DFT results

- RuCl2(CO) on Al/Ru-terminated RuAl(110): rev-vdW-DF2 shortest bond from adsorbate Ru to surface Al 2.40 Å, shortest bond from adsorbate Ru to surface Ru 2.75 Å, shortest bond from adsorbate C to surface Ru 2.04 Å, shortest bond from adsorbate C to surface Al 2.34 Å, shortest bond from adsorbate O to surface Ru 2.27 Å, shortest bond from adsorbate Cl to surface Ru 2.44 Å